Simulation summary

[r²SCAN+rVV10] Tl7Ag36Te22 [Fm-3m], neutral silver vacancy, site 96k at 0.13 0.13 0.26, Ag-rich: defect formation energy without geometry optimisation = 0.61 eV, variation of the total magnetic moment = 0.0 μB